Simulation summary

According to rVV10, Re₂SSe₃ [P-3m1, No. 164] has a heat of formation of 0.0 eV atom⁻¹.

At the LDA level, MgZn₃S₃Te [P3m1, No. 156] (remark: doubtful: it includes the strain energy of another functional's geometry) shows a heat of formation of -0.9 eV atom⁻¹.

According to PBEsol, Cd2ZnO3 [Cc] has a heat of formation of -1.1 eV atom⁻¹.

According to MACE-MPA-0 (machine-learned potential), NaAl₂BiO₆ [R3, No. 146] has a heat of formation of -2.1 eV atom⁻¹.

According to r2SCAN, Cu₅NiSn₂ [I4/mmm, No. 139] has a heat of formation of 0.0 eV atom⁻¹.

According to r2SCAN, Ti₃MoCN₃ [R3m, No. 160] has a heat of formation of -1.4 eV atom⁻¹.

At the PET-OMAD-S (machine-learned potential) level, Mg₂Pb₂PAs₃ [C2, No. 5] shows a heat of formation of -0.1 eV atom⁻¹.

According to HSE06, AgCuFe2O4 [P-6m2] (remark: doubtful: the run may have ended in a false, metastable or unconverged electronic or spin state) has a heat of formation of -1.0 eV atom⁻¹.